formula	case	theory	remark	result
reaction Ir(CH₂CHCH₂)(CO)₃(g) + SiH₄(g) → Ir(SiH₃)(CO)₃(g) + CH₃CHCH₂(g)	-	transition-state theory with Eckart tunneling on ωB97M-V//ωB97X-D3(BJ)	not checked against measurements; part of the path wasn't followed, so the barrier may be higher; one step's saddle wasn't found in DFT	log10 of the reaction probability per collision (100 °C, high-pressure limit) -11.6; log10 of the reaction probability per collision (200 °C, high-pressure limit) -10.0; log10 of the reaction probability per collision (300 °C, high-pressure limit) -8.9; log10 of the reaction probability per collision (400 °C, high-pressure limit) -8.0
amorphous mixed oxide of indium, gallium and zinc in the atomic proportions 1:1:4	O atom (bonded to 1 In and 4 Zn; to 4 Zn without the defect; 3.63 Å from the defect) at interstitial H (charge +1; as a hydroxyl; nearest metals In at 2.5 Å, Zn at 2.5 Å, Zn at 2.5 Å, Zn at 2.7 Å and In at 2.8 Å)	r2SCAN meta-GGA	such values missed their lab check; a learned potential made the glass; includes a lasting rearrangement of the glass	quadrupole coupling C_Q of ¹⁷O 2.00 MHz; field-gradient asymmetry η 0.50